DFT results

| Crystal | Symmetry | Theory | Result |
|---|---|---|---|
| Cs4RhO5 | I4 | HSE06 | theoretical minimum vertical gap between the valence and conduction bands 2.16 eV |
| Nb4W3Mo2 | P-3m1 | r2SCAN | heat of formation -0.09 eV atom⁻¹ |
| CsCuCdCl6 | P312 | r²SCAN+rVV10 | first-neighbor distance r(Cu–Cl) 2.35 Å; first-neighbor distance r(Cd–Cl) 2.61 Å; first-neighbor distance r(Cs–Cl) 3.41 Å |
| orthorhombic DyPdAl | - | r2SCAN | plasma frequency ω_p 3.56 eV; root-mean-square Fermi velocity 4.77 ×10⁵ m/s; ρ_0λ product 20.0 ×10⁻¹⁶ Ω m²; smallest principal plasma frequency 2.82 eV; largest intraband plasma frequency 4.07 eV; product of bulk resistivity and mean free path (ρ_0λ) along the optimal axis 16.3 ×10⁻¹⁶ Ω m² |
| Cr2NiIr | Pmm2 | r2SCAN | largest sphere-integrated spin magnetic moment 2.68 Bohr magnetons |
| CaN2F2 | C2/m | r²SCAN+rVV10 | theoretical direct band gap deformation potential ∂E_g,dir/∂ln V 0.05 eV; modulus of hydrostatic compression 11.9 GPa |
| ScZr5Rh6 | Cmmm | r2SCAN | imaginary part of the dielectric constant due to interband transitions at 3 eV 11; imaginary part of the dielectric constant due to interband transitions at 5 eV 13 |
| ZrICl2 | Cmcm | r²SCAN+rVV10 | E_above_hull 19 meV per atom; cohesive energy E_c 4.28 eV atom⁻¹; density ρ 3.81 g/cm^3 |
| FeCo3 | C2/m | r2SCAN | elastic stiffness C11 327 GPa; elastic stiffness C12 154 GPa; elastic stiffness C13 126 GPa; elastic stiffness C22 290 GPa; elastic stiffness C23 155 GPa; elastic stiffness C33 325 GPa |
| ScHf3Ti2 | P-62m | r2SCAN | bare Drude plasma energy 2.53 eV; minimum unscreened plasma energy over polarizations 2.16 eV; lowest plasmon frequency 8.11 eV; solar absorptance at zero transmittance 42 %; visible light transmittance of a 10 nm film 18 %; energy width ΔE of the hyperbolic window 0.00 eV |
| MgNiBN | P4/nmm | r2SCAN | mean imaginary dielectric constant ε₂ due to interband transitions at wavelengths of 800 to 2500 nm 13 |
| MnPd6Ag | P4/mmm | r2SCAN | elastic stiffness C11 196 GPa; elastic stiffness C12 144 GPa; elastic stiffness C13 140 GPa; elastic stiffness C33 199 GPa; elastic stiffness C44 70.3 GPa; elastic stiffness C66 77.1 GPa |